DFT results

crystal & symmetry & functional & remark & formation energy from the elements [eV atom⁻¹] \\
\hline
AgZnTe2 & I-42d & r²SCAN & - & -0.2 \\
Sc3Zn4SnSi & P-6 & PBEsol+SOC & doubtful: it includes the strain energy of another functional's geometry & -0.5 \\